| compound | space group | system | observed | functional | remark | result |
|---|---|---|---|---|---|---|
| ScGe2TaO6 | Amm2 | - | - | PBE | doubtful: it includes the strain energy of another functional's geometry | enthalpy of formation -2.3 eV per atom |
| HgTiO3 | R-3c | -1% uniaxial strain along [1-100] | - | PBEsol | - | calculated min. direct gap 1.426 eV |
| δ-SnAu | P63/mmc | under biaxial strain of +2% in the (10-10) plane | - | PET-OMat-S (machine-learned potential) | - | elastic strain energy 4.609 meV/atom; mean in-plane normal stress in the tension-positive convention 1.469 GPa |
| CdMnBi2 | P4/nmm | - | - | PBEsol | not the ground state | calculated energy band gap 0.0 eV |
| monoclinic SnK2Cl6 | - | under biaxial strain of +1.6% in the (010) plane | - | r2SCAN | - | first-shell Sn bond distance (max.) 2.455 angstrom |
| Ge2SbGaSe5 | P3m1 | - | - | rev-vdW-DF2 | - | V/N 24 Å^3/atom |
| TlCo2Li | P63/mmc | - | - | PBE | doubtful: it includes the strain energy of another functional's geometry | enthalpy of formation 0.4 eV per atom |
| Zn2MgBr6 | P-3m1 | - | - | WC | doubtful: it relaxed to a cell whose proportions differ from the given one's by over 8% | enthalpy of formation -1.0 eV per atom |
| Sn3MgO4 | - | sheet | - | HSE06@PBE | doubtful | VBM depth below vacuum 6.0 eV |
| BaPbRu2O6 | P42/mcm | - | - | PBE | - | net magnetic moment μ 0.3 μB per atom |
| Nb5HfN6 | C2/m | - | - | SevenNet-0 (machine-learned potential) | without LO-TO splitting | highest-frequency Γ mode without LO–TO splitting 605 cm^-1 |
| CdPbS2 | R3m | - | - | PBE | - | CBM effective mass 0.74 m_e |
| ScGaAl2O6 | P-3m1 | - | - | MACE-MPA-0 (machine-learned potential) | - | Voigt–Reuss–Hill shear modulus 96.97 GPa; Hill-averaged Young's modulus 249.2 GPa; elastic tensor component C11 310.4 GPa; elastic tensor component C12 156.2 GPa; elastic tensor component C13 126.9 GPa; elastic tensor component C33 300.4 GPa |
| Sn2NiFe | P6/mmm | - | - | PET-OMat-S (machine-learned potential) | without LO-TO splitting | highest-frequency Γ mode without LO–TO splitting 262 cm^-1 |
| MoSnTe4 | P2/m | - | - | LDA | doubtful: it includes the strain energy of another functional's geometry | enthalpy of formation -0.1 eV per atom |
| TiSi3O8 | R3m | - | - | PBEsol | - | D_calc 1.918 g/cc; avg. NN distance rNN 1.630 angstrom; a-axis length 5.380 angstrom; unit-cell parameter c 26.95 angstrom; mean Ti-site bond distance (CN = 4) 1.780 angstrom |
| ordered W0.25Mo0.75S2 | Pmm2 | under biaxial strain of +1.2% in the (010) plane | - | HSE06@PBE | - | calculated min. direct gap 1.987 eV |
| TiMg2SiO6 | R3 | uniaxial strain ε = +3% along [0001] | - | MACE-MPA-0 (machine-learned potential) | - | elastic strain energy 6.543 meV/atom; stress along the uniaxial loading direction (positive for tension) 7.064 GPa |
| Sn3Se5S | - | free-standing 2D crystal, ε_biax = +2% in plane | - | PBE+D3(BJ) | doubtful | electron affinity 5.4 eV |
| Nb4AsP3 | Pmm2 | - | - | SCAN | doubtful: it includes the strain energy of another functional's geometry | enthalpy of formation -1.0 eV per atom |
| GeSiO4 | Cc | -1.6% biaxial strain in the (001) plane | - | revPBE | - | CBM effective mass 0.72 m_e |
| SnIn5AuCo | P4mm | at p = 1.5 GPa | - | PBEsol | - | V/N 21 Å^3/atom |
| β-InSe | P63/mmc | under biaxial strain of -4.5% in the (0001) plane | unstrained InSe (phase not stated): electron mass 0.143 m_e | PBE+D3(BJ) | - | CBM effective mass 0.11 m_e |
| In5NP3As | Imm2 | - | - | GFN1-xTB (tight binding) | - | Debye temperature ΘD from the average sound velocity 234.9 K |
| Hf4CN3 | C2/m | - | - | PBE | - | a-axis length 10.71 angstrom; b 3.228 angstrom; unit-cell parameter c 5.590 angstrom; D_calc 13.41 g/cc; avg. NN distance rNN 2.268 angstrom; conventional-cell β 99.97 deg |
| InScAl2N4 | P2/m | uniaxial strain ε = +2.4% along [001] | - | r2SCAN | - | elastic strain energy 6.970 meV/atom; stress along the uniaxial loading direction (positive for tension) 9.169 GPa |
| Co2Ru2NbTa | Imm2 | uniaxial strain ε = -1.5% along [010] | - | PBEsol | - | DOS within ~0.2 eV of EF 1.339 states/eV per atom; elastic strain energy 2.986 meV/atom; stress along the uniaxial loading direction (positive for tension) -4.515 GPa |
| HgF | I4/mmm | - | - | r2SCAN+D3(BJ) | doubtful | calculated energy band gap 1.5 eV |
| Ga2Sr3O5Cl2 | I4/mmm | in the unit cell of Ca3Ga2O5Cl2 | - | r2SCAN+D3(BJ) | - | CBM effective mass 0.48 m_e |
| Al6Cu4CoIr | P2/m | at p = 12 GPa | - | PBEsol | - | a-axis length 4.786 angstrom; b 4.600 angstrom; unit-cell parameter c 6.861 angstrom; D_calc 7.338 g/cc; avg. NN distance rNN 2.431 angstrom; shortest Cu–neighbor distance in the first coordination shell 2.294 angstrom |
| HfTa2ZrSi4 | Pmm2 | -2% biaxial strain in the (001) plane | - | r2SCAN | - | DOS within ~0.2 eV of EF 0.536 states/eV per atom; mean in-plane normal stress in the tension-positive convention -1.383 GPa |
| Sn3GeSe4 | Pm | +0.5% biaxial strain in the (001) plane | - | rev-vdW-DF2 | - | calculated energy band gap 0.5 eV |